Compound & Symmetry & Functional & Remark & DOS near EF (about ±0.2 eV) [states/eV per atom] \\
\hline
B2NSb & C2/m, #12 & r2SCAN & doubtful & 0.077 \\
vanadia (V2O5) & I4/mmm, #139 & PBE & - & 0.302 \\